DFT results

CuGePS (space group R3m); r²SCAN+SOC (remark: doubtful: the gap is so narrow that the bands may be crossed or inverted); calculated smallest direct gap 0.073 eV
BaSrBi2S5 (space group Cm); DFT (r2SCAN); calculated smallest direct gap 1.728 eV
Cs2Al2As2S (space group C2/m); hybrid DFT (HSE06); calculated smallest direct gap 2.425 eV
Na3Hg2In3Te8 (space group P-4); DFT (PBEsol); calculated smallest direct gap 0.541 eV